Compound, Space group, Case, Functional, Result
tetragonal Ti₂Au₂Cu₂InAl, "P4̄m2, no. 115", -, r²SCAN+rVV10, density of states N(E) averaged over approximately EF ± 0.2 eV 0.446 states/eV per atom
tetragonal MgY₂, "P4/mmm, no. 123", -, LDA, density of states N(E) averaged over approximately EF ± 0.2 eV 1.262 states/eV per atom
cubic MnFe₂In, "Fm3̄m, no. 225", -, HSE03, density of states N(E) averaged over approximately EF ± 0.2 eV 0.478 states/eV per atom; spin polarisation in the vicinity of the Fermi level -25.21 %; largest local magnetic moment (spin contribution) 4.077 Bohr magnetons
tetragonal Au₂SnCuIn₂, "P4̄m2, no. 115", -, HSE06, density of states N(E) averaged over approximately EF ± 0.2 eV 0.336 states/eV per atom
tetragonal VGeP, "I4mm, no. 107", -, N12, density of states N(E) averaged over approximately EF ± 0.2 eV 0.407 states/eV per atom; Fermi-surface average of vF 2.988 10⁵ m/s; VRH shear modulus G 136.9 GPa; polycrystalline Young's modulus (Hill) 326.3 GPa; C11 364.7 GPa; C12 114.9 GPa
tetragonal LaCuZnGa₂, "I4̄m2, no. 119", -, vdW-DF-cx, density of states N(E) averaged over approximately EF ± 0.2 eV 0.391 states/eV per atom
orthorhombic W₅Ag, "Cmmm, no. 65", +2% biaxial strain in the (001) plane, HSE06, density of states N(E) averaged over approximately EF ± 0.2 eV 0.628 states/eV per atom; E_strained − E_unstrained 18.22 meV per atom; avg. in-plane stress (+ = tension) 8.562 GPa
CdNiSnSe4, I-4, on the lattice of CdZnSnSe4, PBEsol, density of states N(E) averaged over approximately EF ± 0.2 eV 0.634 states/eV per atom; spin polarisation in the vicinity of the Fermi level -63.21 %; largest local magnetic moment (spin contribution) 1.028 Bohr magnetons